Computed values

We ran LAK on r²SCAN geometries on the metal atom (of those within 4 Å) whose 1s level changes most at interstitial H (charge +1) in amorphous InGaZnO4 of low density (5.53 g/cm³) (remark: such values missed their lab check, which had only other elements; a learned potential made the glass; some sites include a lasting rearrangement of the glass) and found that its ¹¹⁵In C_Q magnitude (mean of 11 In sites) is 250 MHz, its minimum magnitude of the ¹¹⁵In quadrupolar coupling constant C_Q over 11 In sites is 159 MHz, its maximum magnitude of the ¹¹⁵In quadrupolar coupling constant C_Q over 11 In sites is 326 MHz, its variability (1 SD) in the magnitude of the ¹¹⁵In QCC (C_Q) across 11 In-occupied sites is 47 MHz, its average absolute ¹¹⁵In quadrupole coupling constant C_Q for the 7 sites where In is bonded to 5 O is 269 MHz and its average absolute ¹¹⁵In quadrupole coupling constant C_Q for the 4 sites where In is bonded to 6 O is 218 MHz.